MnCu2Sn in I4/mmm; r²SCAN (remark: not the ground state); density of states within about 0.4 eV of the Fermi level: 0.372 states/eV per atom; largest spin moment on one atom: 3.685 μB [measured: MnCu2Sn (Heusler, Fm-3m): ordered moment 4.1 μB (for Mn)]
La4IrO7 in C2/m, at 8 GPa; LDA; density of states within about 0.4 eV of the Fermi level: 0.230 states/eV per atom
La3Y3P2As4 in C2, +3% uniaxial strain along [010], other dimensions held; v2-sregTM; density of states within about 0.4 eV of the Fermi level: 0.113 states/eV per atom
Ta2Nb2SiC2 in R3m, R3m-ordered, unlike-pair fraction 29%; r²SCAN; density of states within about 0.4 eV of the Fermi level: 0.570 states/eV per atom; energy relative to the R3m order with 43% unlike pairs: -7.521 meV/atom